Computed values

We ran r2SCAN+rVV10 on the (110) surface of MgTe [F-43m] and found that its electron affinity at the semilocal level is 3.02 eV and its semilocal ionisation potential IP = E_vac − E_V is 6.11 eV.